Crystal  System  Theory  Remark  Bader charge of C (ground state) [e]  Bader charge of C (with the core hole, counting its charge) [e]  Adsorbate's gain of Bader electrons with the core hole (which overstates the charge transfer)
(101)-oriented α-cristobalite SiO2 with a single-silanol surface concentration of 4.9 × 10¹⁴ cm⁻²  C atom (in C8H13HfO; bonded to 3 H and C) of the adsorbed product of the step O-H* + Hf(MeCp)2Me(OMe) → O-Hf(MeCp)Me(OMe)* + MeCpH, surface coverage 0.61 nm⁻²  r²SCAN on r²SCAN+rVV10 geometries  the product may have lower forms  0.03  -1.12  0.08
Ru(0001) slab with an ordered (2×2) overlayer of O adatoms in threefold hcp positions (¼ monolayer)  C atom (bonded to H and 2 C, and to O of the surface) of intact adsorbed benzaldehyde, surface coverage 0.99 nm⁻²  r²SCAN on r²SCAN+rVV10 geometries  a bond of the surface opens  0.51  -0.59  1.12